Within HSE06 on r2SCAN geometries, an O atom (bonded to 3 Ga; to 1 In and 2 Ga without the defect; 3.38 Å from the defect) at interstitial H (charge -1; as a hydroxyl; nearest metals Ga at 2.2 Å, Ga at 2.3 Å, Ga at 2.6 Å, Zn at 2.7 Å and Ga at 2.8 Å) in amorphous InGaZnO4 (cooled at 270 K/ps) (remark: such values missed their lab check; a learned potential made the glass; metals trap two of the electrons, and in HSE06 such forms are almost never as stable as charge +1; includes a lasting rearrangement of the glass) is found to have a quadrupole coupling C_Q of ¹⁷O of 5.78 MHz.